HSE06-D3(BJ)//r2SCAN+rVV10 with a ωB97M-V cluster correction gives the reaction O-H* + TiCp(NMe2)3 → O-Ti(C5H5)(NMe2)2* + HNMe2 (first ligand exchange) on OH-terminated α-cristobalite SiO2(101) with 4.9 OH nm⁻² as single silanols (in-plane supercell area of 1.63 nm²) (remark: not checked against measurements) a binding energy of the reactant to the surface (negative if bound) of -1.17 eV, a reaction energy after byproduct desorption, relative to the separated reactants of -1.65 eV and a ΔE (separated reactants → adsorbed products, before desorption) of -1.38 eV.
r2SCAN with HSE06 band edges + a hydrogenic model with r2SCAN's band mass predicts that K_{i} in MgAl2O4 spinel (Fd-3m) (remark: a lower state may be missing; the host's gap may be too narrow) has a charge-state transition level (0/+1) referenced to the VBM of 7.10 eV and a donor ionization energy (0/+1) of 0.08 eV.